MACE-MPA-0 (machine-learned potential) run on Ti2Co8NiGa in P3m1, no. 156 finished: energy of formation = -0.16 eV/atom
r2SCAN meta-GGA run on NiAgAl4 in P4/mmm, no. 123 finished: energy of formation = -0.26 eV/atom
DFT (PBEsol) run on MgVF6 in C2/m, no. 12, C2/m order with 56% unlike pairs finished: energy of formation = -3.03 eV/atom
r2SCAN meta-GGA run on AlTa3C4 in C2/m, no. 12 finished: energy of formation = -0.52 eV/atom
DFT (PBEsol) run on Ti2FeIr2PdAl2 in P-4m2 finished: energy of formation = -0.83 eV/atom
r2SCAN meta-GGA run on CaMgSb in I4/mmm finished: energy of formation = -0.86 eV/atom
DFT-LDA run on Mg2Ir2Ga3 in C2/m, no. 12 (remark: doubtful: it includes the strain energy of another functional's geometry) finished: energy of formation = -0.44 eV/atom
RPA@r2SCAN run on Cu3Sn in I4/mmm, no. 139 finished: energy of formation = -0.02 eV/atom; vs measured: Cu3Sn (orthorhombic Cu3Ti type, Pmmn): formation enthalpy -32.8 kJ/mol